Computed values

Formula & System & Method & Remark & Transition level above valence band of amorphous ZrO2 (+5/+2) [eV] \\
\hline
an O vacancy with added N near the interface of amorphous ZrO2 on amorphous Al2O3 & 0.1 Å into the amorphous Al2O3 from interface 1 & HISS & one site in one model; the defect moves or rebonds away from this site; includes a wider rearrangement of the stack; an unsure charge correction; its depth differs with its charge; the same calculation in HSE06 missed its lab check & 2.53 \\